Simulation summary

ωB97M-V//ωB97X-D3(BJ) gives the gas-phase dissociative ionization e⁻ + IrCl2(OH) → IrCl2 + OH⁺ + 2 e⁻ (remark: not checked against measurements; a ground state's spin is unsure) a thermochemical threshold at 0 K of 15.45 eV.
PBE0-D3(BJ)//ωB97X-D3(BJ) predicts that the gas-phase dissociative electron attachment e⁻ + BH2(tBu) → BH2 + tBu⁻ (remark: not checked against measurements) has a thermochemical threshold at 0 K of 4.13 eV.
ωB97M-V//ωB97X-D3(BJ) predicts that the gas-phase dissociative electron attachment e⁻ + Ni(PF3) → Ni⁻ + PF3 (remark: not checked against measurements; unsure, as CCSD(T) disagrees; the double hybrid and the other functionals disagree) has a thermochemical threshold at 0 K of 0.08 eV.
ωB97M-V//ωB97X-D3(BJ) gives the electron-induced loss of a singly charged fluorine cation from gas-phase GaFCl$_{2}$ leaving neutral GaCl$_{2}$ and 2 free electrons (remark: not checked against measurements) a thermochemical threshold at 0 K of 22.57 eV.